Simulation summary

Cr₈Ru (space group I4/mmm) was studied in r2SCAN, where its magnetic moment equals 0.00 μB per atom.